DFT results

When an O atom (bonded to 3 In; 3.34 Å from the defect) at an O vacancy (charge +2; the missing O was bonded to 1 In, 1 Ga and 1 Zn; nearest metals Zn at 2.3 Å, In at 2.6 Å, Ga at 2.7 Å, Zn at 3.2 Å and In at 3.4 Å) in amorphous InGaZnO4 is calculated with r2SCAN (remark: such values missed their lab check; a learned potential made the glass), the ¹⁷O quadrupolar coupling constant C_Q is 5.02 MHz and the ηQ is 0.56. When Cu_Zr in monoclinic O2Zr (charge +1, spin 1, about C1 symmetry, nucleus: O with 3 Zr at 2.08 to 2.19 Å and 1 O at 2.30 Å, 4.96 Å from the atom with the most spin) is calculated with HSE06 (remark: a lower, rearranged state exists), the net p-electron spin within the atom's projector augmented-wave sphere is 0.200 electrons. We ran PBEsol on rescaled r2SCAN geometries (VASP) on Si-site B substitution at the I3 (T2) fault lying in the (0001) plane of Si [P63/mmc] (charge state -1) (remark: not checked against measurements) and found that its segregation energy at the site closest to the fault plane (negative = bound) is -0.014 eV and its E_seg at the most stable site near the fault, negative for binding is -0.043 eV. We ran rev-vdW-DF2 on the reaction Ru(Me-amd)2(CO)2* → Ru(CH3NC(CH3)NCH2)(Me-amd)(CO)2* + H* on Al-terminated RuAl(100) (Me-amd: N,N'-dimethylacetamidinate) (remark: this method missed its lab check) and found that its activation energy (Ea) relative to the adsorbed reactant state is 1.59 eV and its transition-state level on the energy profile, with the gas-phase reactant as zero is -0.60 eV. We ran rev-vdW-DF2 on ZrCl4 adsorbed on bare θ-TaN(0001), ending in Ta (coverage 1.12 per nm², reacted: split into ZrCl2 (on Ta) and 2 × Cl (on Ta), 2 Zr-Cl bonds opened) (remark: the same calculation in r2SCAN+rVV10 missed its lab check; the surface is metastable, as it has a lower form; other products may be lower) and found that its reactive adsorption energy from the gas (negative if exothermic) is -4.21 eV. We ran RPBE//r2SCAN+rVV10 on the reaction Cu* + 2 HCl(g) + TMEDA(g) → CuCl2(TMEDA)(g) + H2(g) (TMEDA = tetramethylethylenediamine) at the added Cu atom (originally bonded to 3 Cu) on Cu(111) (one adatom) (1.37 nm^2 surface supercell) (remark: not checked against measurements) and found that its overall reaction energy per atom removed is -0.68 eV. We ran rev-vdW-DF2 on CH2CHCH2 adlayer on Si-terminated RhSi(011), MnP structure type, axes chosen so that b < a < c (cell cross-section 1.58 nm^2) (remark: not checked against measurements) and found that its adlayer formation energy per adsorbate at 6.3/nm², with gaseous CH4 and H2 as reference states is 2.73 eV and its adlayer formation energy per adsorbate at 7.6/nm², with gaseous CH4 and H2 as reference states is 3.08 eV. We ran optB88-vdW//rev-vdW-DF2 on the reaction Ni(tmeda)Cl2(g) + Si3H8(g) → NiSi2(s) + tmeda(g) + SiCl2(g) + 4 H2(g) (tmeda: tetramethylethylenediamine) (remark: this method missed its lab check, putting depositions too far uphill) and found that its reaction energy (electronic) is -0.73 eV, its free energy of reaction, ΔGr, at 200 °C and a partial pressure of 1 bar for each gas is -3.34 eV, its free energy of reaction, ΔGr, at 300 °C and a partial pressure of 1 bar for each gas is -3.81 eV and its free energy of reaction, ΔGr, at 400 °C and a partial pressure of 1 bar for each gas is -4.29 eV.